When AlSb [F-43m] is calculated with PBEsol, the highest zone-centre vibration of the computed cell is 336.1 cm⁻¹.
We ran PBEsol on Al<sub>4</sub>SbP<sub>3</sub> [P-43m] and found that its highest zone-centre vibration of the computed cell is 403.7 cm⁻¹ and its energy of mixing from AlP and AlSb in the F-43m structure is 59.32 meV/atom.